{"compound": "ScAl2N3", "space_group": "R3m", "method": "r²SCAN+rVV10", "crystal density [g/cm³]": 3.55, "atomisation energy per atom [eV atom⁻¹]": 6.05}
{"compound": "Ti4InC2S", "space_group": "P-6m2", "method": "r2SCAN", "crystal density [g/cm³]": 5.45, "formation energy with respect to competing phases [meV atom⁻¹]": -1, "D(E_F) [per eV per atom]": 0.27}
{"compound": "PdPtCuBe", "space_group": "P4/nmm", "method": "r2SCAN", "crystal density [g/cm³]": 12.66, "formation energy with respect to competing phases [meV atom⁻¹]": -1, "atomisation energy per atom [eV atom⁻¹]": 4.83, "D(E_F) [per eV per atom]": 0.27}
{"compound": "BiAsO3", "space_group": "P4_1", "method": "PBEsol", "crystal density [g/cm³]": 7.70}
{"compound": "SrLaNi4P4", "space_group": "P4/mmm", "method": "r2SCAN", "crystal density [g/cm³]": 5.92, "formation energy with respect to competing phases [meV atom⁻¹]": 18, "atomisation energy per atom [eV atom⁻¹]": 4.75, "D(E_F) [per eV per atom]": 0.62}
{"compound": "YCu4Zn", "space_group": "P-6m2", "method": "PBE", "crystal density [g/cm³]": 7.32, "formation energy with respect to competing phases [meV atom⁻¹]": 23, "atomisation energy per atom [eV atom⁻¹]": 3.45, "D(E_F) [per eV per atom]": 0.60}
{"compound": "YCoSi", "space_group": "Pnma", "method": "r2SCAN", "crystal density [g/cm³]": 5.80, "formation energy with respect to competing phases [meV atom⁻¹]": 41, "atomisation energy per atom [eV atom⁻¹]": 5.17, "D(E_F) [per eV per atom]": 0.70}
{"compound": "Si3P2", "space_group": "P2_1/m", "method": "r2SCAN", "crystal density [g/cm³]": 2.29, "formation energy with respect to competing phases [meV atom⁻¹]": 66, "atomisation energy per atom [eV atom⁻¹]": 4.23}